Calculated properties

a-InGaZnO4 (low density, 4.75 g/cc), Zn atom (bonded to 4 O; 1.66 Å from the defect) at an O vacancy (charge +2; the missing O was bonded to 1 In, 1 Ga and 1 Zn; nearest metals Zn at 1.7 Å, In at 2.3 Å, Ga at 2.3 Å, Ga at 3.3 Å and Zn at 3.5 Å) by LAK on r2SCAN geometries (remark: such values missed their lab check; a learned potential made the glass) => nuclear quadrupole coupling constant C_Q of ⁶⁷Zn -24.7 MHz